{"formula": "Ge4 Ni4 Pt3 Ru1", "sg": "P3m1", "xc": "r2SCAN meta-GGA", "remark": "doubtful: it relaxed to a cell whose proportions differ from the given one's by over 8%", "volume [Å³ per atom]": 14.2}
{"formula": "AgVO3", "sg": "C2/m", "xc": "HSE06 hybrid DFT", "onset of strong absorption (10 per μm) [eV]": 3.505, "reflectance at 589 nm [%]": 16.48, "refractive index at 589 nm": 2.367, "extinction coefficient at 589 nm": 0.000, "refractive index at 193 nm": 2.092, "extinction coefficient at 193 nm": 1.030}
{"formula": "Hg1 Mg2 S4 Zn1", "sg": "R3m", "xc": "HSE06 hybrid DFT", "theoretical smallest direct gap [eV]": 2.097}
{"formula": "Lu2 Ni2 O7", "sg": "Fd-3m", "xc": "DFT (PBEsol)", "remark": "doubtful: two programs disagree under PBEsol", "Poisson's ratio (Hill average)": 0.274, "longitudinal speed of sound in a polycrystal [km/s]": 6.561}
{"formula": "Bi1 Cu6 Sb1 Se8", "sg": "Amm2", "case": "under biaxial strain of +1.2% in the (001) plane", "xc": "PET-MAD-S 1.6 (machine-learned potential)", "energy relative to the unstrained cell [meV/atom]": 0.920, "mean in-plane stress, positive in tension [GPa]": 0.515}
{"formula": "lanthanum orthotantalate", "sg": "Pbca", "case": "under biaxial strain of -2.4% in the (001) plane", "xc": "HSE06 hybrid DFT", "theoretical smallest direct gap [eV]": 4.236, "hole mass (harmonic mean over directions) [m_e]": 0.983, "energy relative to the unstrained cell [meV/atom]": 17.90, "mean in-plane stress, positive in tension [GPa]": -8.825}
{"formula": "TaV2Cr4Mo", "sg": "Pmmm", "xc": "HSE06 hybrid DFT", "formation energy [eV per atom]": 0.54}
{"formula": "NiPdSi", "sg": "P4/nmm", "xc": "r2SCAN meta-GGA", "volume [Å³ per atom]": 12.6}
{"formula": "C16H6Cl2N4", "sg": "P21/c", "xc": "r2SCAN+D4", "mean electron effective mass [electron masses]": 2.58}
{"formula": "Mo1 O9 Ti1 W1", "sg": "P4mm", "xc": "r2SCAN meta-GGA", "remark": "doubtful", "net magnetic moment [μB per atom]": 0.16}
{"formula": "CrOs3", "sg": "Pmmn", "xc": "LDA (VWN)", "density of states within about 0.2 eV of the Fermi level [states/eV per atom]": 0.801}
{"formula": "K2NbBr4I2", "sg": "I4/mmm", "xc": "PET-OMat-S (machine-learned potential)", "volume [Å³ per atom]": 37.5}
{"formula": "ordered Zn0.5Cd0.5S2", "sg": "P21/c", "xc": "DFT (PBEsol)", "lowest optical phonon at the zone centre (negative if imaginary) [cm⁻¹]": 52.72, "mean electronic relative permittivity": 8.672, "long-wavelength refractive index (mean over directions)": 2.945}
{"formula": "Cu3 La2 O6 Y1", "sg": "C2/m", "case": "under biaxial strain of +3% in the (001) plane", "xc": "DFT (PBEsol)", "volume [Å³ per atom]": 17.1}
{"formula": "CoTeBr", "sg": "P21/m", "xc": "B3LYP", "theoretical band gap [eV]": 1.75}
{"formula": "NbRhNi2", "sg": "P4/mmm", "xc": "HSE06 hybrid DFT", "remark": "without LO-TO splitting", "highest zone-center phonon frequency [cm⁻¹]": 249}